[DFT-r2SCAN] amorphous Ga-Zn oxide (Ga:Zn = 1:2), Zn atom (bonded to 4 O; 3.91 Å from the defect) at interstitial H (charge +1; as a hydroxyl; nearest metals Ga at 2.3 Å, Zn at 2.4 Å, Ga at 2.4 Å, Ga at 2.6 Å and Zn at 2.7 Å) (remark: not checked against measurements; a learned potential made the glass; without the cell's charged background, about 0.2 eV higher per unit of positive charge; with the core hole its sign may differ): initial-state ΔBE(Zn 1s) vs. the Zn mean in the defect-free film = 0.54 eV, Zn 1s binding energy shift in the initial-state approximation, relative to the same atom without the defect = 0.38 eV